First-principles data

Ac2CrAlO6 (space group P4/mmm) by HSE (remark: not the ground state) → bulk modulus 201 GPa